First-principles data

r2SCAN meta-GGA gives tetragonal YHf2Cu2 (space group I4/mmm) a calculated band gap of 0.00 eV.
r2SCAN meta-GGA gives Ba3NiC6 (space group P63/m) a crystal density of 3.92 g cm⁻³, an energy above the convex hull of competing phases of 41 meV/atom and a crystal binding energy relative to isolated atoms of 5.79 eV/atom.
r²SCAN+rVV10 predicts that trigonal WBSe3 (space group P-3m1) has a volume per atom of 18.9 Å3/atom.
HSE06 hybrid DFT gives Si2(CN2)N2 (space group Cc) a calculated E_g (direct) of 6.03 eV.
r2SCAN meta-GGA gives LiZr4N5 (space group I4/m) a smallest eigenvalue of the plasma frequency tensor of 4.34 eV, an intermediate principal plasma energy normalized to the largest of 0.71, a solar-weighted absorptance of a planar surface of 48 %, a visible light transmittance of a film 200 nm thick of 2 %, a −ε′/ε″ (555 nm) of 0.00 and a reflectance (555 nm) of 12 %.
r²SCAN+rVV10 gives PbBi2Se4 (space group R-3m) a crystal density of 7.70 g cm⁻³ and a crystal binding energy relative to isolated atoms of 3.22 eV/atom.
r2SCAN meta-GGA gives cubic Zr4O7F (space group P-43m) an rms electron velocity at the Fermi level of 1.32 10⁵ m/s, a plasma frequency along the a axis of 1.68 eV, an ω_p,b of 1.68 eV and a c-axis plasma energy ħω_p of 1.68 eV.
r²SCAN+U gives orthorhombic Zn3MnO4 (space group Pmn2_1) an incompressibility of 142 GPa.